DFT results

Calculations on MoOCl4* dissociation to MoCl4* + O* on H/Mo(110) with 5.3 H atoms/nm² (surface cell area 1.12 nm²) with RPBE//rev-vdW-DF2 (remark: the saddle has no imaginary mode on a rigid slab; the top lies below the separated reactants or products) yield an energy of the transition state relative to the gas-phase reactant of -3.63 eV and an energy of the transition state less that on the clean surface, both relative to the gas of 0.13 eV.
With harmonic transition-state theory on r²SCAN+rVV10//rev-vdW-DF2, we obtain for the elementary step CH3C(O)O* + * → CH2C(O)O* + H* on Ni(111) (remark: the same calculation in rev-vdW-DF2 missed its lab check on barriers) a log10 of the forward rate constant in s⁻¹ (200 °C) of 0.4, a log10 of the forward rate constant in s⁻¹ (300 °C) of 2.5, a log10 of the forward rate constant in s⁻¹ (400 °C) of 3.9 and a log10 of the backward rate constant in s⁻¹ (300 °C, per site at unit coverages) of 6.7.
Calculations on the gas-phase dissociative electron attachment e⁻ + SiH3F → SiH2F⁻ + H with CCSD(T)//ωB97X-D3(BJ) (remark: not checked against measurements) yield a thermochemical threshold energy at 0 K of 2.55 eV.
Calculations on the gas-phase protolysis Rh(MeCp)(chd) + HCl → Rh(chd)Cl + MeCpH (MeCpH: 1-methylcyclopentadiene, chd: 1,3-cyclohexadiene) with PW6B95-D3(BJ)//ωB97X-D3(BJ) (remark: the same calculation in ωB97M-V missed its lab check on activation energies; the saddle lies below the separated products) yield an activation enthalpy at 298 K (from separated reactants, singlet path) of 82.5 kJ/mol.
With rev-vdW-DF2, we obtain for the elementary step CH2CCHC* + * → CHCCHC* + H* on Rh(111) a C-H distance in the transition state (breaking bond) of 1.51 Å, a magnitude of the transition state's imaginary frequency (rigid slab) of 814 cm-1, a net Bader charge on the adsorbate in the transition state of -0.51 e and a zero-point correction to the forward barrier of -0.15 eV.
Calculations on C trapped at a vacancy in Cu (Fm-3m) (C next to 5 Cu, including the vacancy's formation, C taken from CH4 with release of H2) with r²SCAN+rVV10 on rescaled r²SCAN geometries (remark: not checked against measurements) yield a solution energy (without zero-point energy) of 4.92 eV and a solution energy (with zero-point energy from r2SCAN) of 4.34 eV.
Calculations on the aqueous equilibrium [Ru(NH3)3(H2O)3]³⁺ ⇌ [Ru(NH3)3(OH)(H2O)2]²⁺ + H⁺ with PBE0-D3(BJ)/SMD//B3LYP-D4 with no outer waters and a literature proton hydration energy (remark: the same calculation in ωB97M-V/SMD missed its lab check; the method's mean absolute error on like measurements is 4.1 log units) yield a pKa at 25 °C of -1.7.
Calculations on the gas-phase reaction InEt3 + HF → InEt2F + C2H6 with ωB97M(2)//PBE0-D3(BJ) (remark: not checked against measurements; the reactants first form a complex; the barrier from the reactants' complex may be much higher) yield an activation enthalpy at 298 K (one step, from separated reactants) of -1.5 kJ/mol.
With HSE, we obtain for oxygen vacancy with incorporated nitrogen near the interface of amorphous SiO2 on amorphous InGaZnO4, model 2 (0.5 angstroms inside the InGaZnO4 (amorphous) from interface 2) (remark: one site in one model; the defect moves or rebonds away from this site; a lower structure may be missing; includes a wider rearrangement of the stack; not checked against measurements) a passivation reaction energy (negative if exothermic) exchanging atoms with N2 molecules (Fermi level at mid-gap of amorphous InGaZnO4) of 3.23 eV and a passivation reaction energy (negative if exothermic) from NH3, releasing 3/2 H2 (Fermi level at mid-gap of amorphous InGaZnO4) of 4.34 eV.
With CCSD(T)//ωB97X-D3(BJ), we obtain for the gas-phase electron-impact dissociative ionization SnH2Cl + e⁻ → Cl⁺ + SnH2 + 2e⁻ (remark: not checked against measurements) a thermochemical threshold energy at 0 K of 15.68 eV.
With r²SCAN+rVV10, we obtain for a Cl atom (bonded to Al; accepting an H bond from O) of intact adsorbed AlMe2Cl on 4H-SiC(0001), with one OH on each top Si atom (coverage 1.02 per nm²) (remark: an idealized termination) a bond length Cl-Al of 2.20 Å, a hydrogen-bond length from H to its acceptor (accepted from O) of 2.05 Å and a height above the adsorbate-free surface's top heavy atom of 2.5 Å.
Calculations on MoCl5 adsorbed on a full inhibitor layer of benzenethiol (bound by PhSH + OH* → C6H5S* + H2O; 2.7 per nm²) on amorphous Al2O3 surface bearing 7.2 OH groups per nm² (1.11 nm² supercell) with transition-state theory on optB88-vdW//r²SCAN+rVV10 (remark: not checked against measurements; one patch of a glass that a learned potential made; the slab has a lower form; with estimated vibrations) yield a Arrhenius activation energy of molecular desorption (400 °C) of 1.69 eV, a log10 of the rate constant of molecular desorption in s⁻¹ (250 °C) of 3.1, a log10 of the rate constant of molecular desorption in s⁻¹ (400 °C) of 6.8 and a log10 of the rate constant of molecular desorption in s⁻¹ (550 °C) of 9.1.
With r²SCAN, we obtain for orthorhombic Ni2SeTaTe (Pnma, #62) (short axis b, intermediate axis a, long axis c) (remark: without dispersion, so weakly bound layers or chains may lie too far apart) a lattice constant a of 6.471 Å, a lattice constant b of 3.490 Å and a lattice constant c of 17.220 Å.
Calculations on an O atom (neighbours Ga at 1.89 Å (which has 3 O), Ga at 1.91 Å (4 O), Ga at 2.04 Å (5 O); 2.72 Å from the defect) at an O vacancy holding one H (charge 0; as H on metal; the missing O was bonded to 3 Ga; nearest metals Ga at 1.8 Å, Ga at 2.0 Å, Ga at 2.7 Å, Ga at 3.1 Å and Ga at 3.4 Å) in amorphous ternary oxide containing indium and gallium in a mole ratio of 1 to 5 with r²SCAN (remark: not checked against measurements; a learned potential made the glass; this form is never the stable one in HSE06) yield an isotropic ¹⁷O hyperfine coupling of -92.0 MHz, a principal ¹⁷O hyperfine value (smallest in size) of -80.0 MHz, a principal ¹⁷O hyperfine value (middle in size) of -81.0 MHz and a principal ¹⁷O hyperfine value (largest in size) of -117 MHz.
With detailed balance with unit sticking on r²SCAN+rVV10//rev-vdW-DF2, we obtain for C2H4 adsorbed on Ir(111) (remark: the same calculation in rev-vdW-DF2 missed its lab check on binding energies) a log10 of the desorption rate constant in s⁻¹ (200 °C) of 0.4, a log10 of the desorption rate constant in s⁻¹ (300 °C) of 3.2 and a log10 of the desorption rate constant in s⁻¹ (400 °C) of 5.2.
Calculations on the Si-terminated IrSi(011) slab with In substituted at one Si site 2.7 Å below the surface (shortest axis b, longest axis c) with RPBE on rescaled rev-vdW-DF2 geometries (remark: the same calculation in rev-vdW-DF2 missed its lab check on pure metals) yield a substitution energy (In taken from gaseous InH3 minus 3/2 H2, Si returned to solid Si) of 0.25 eV.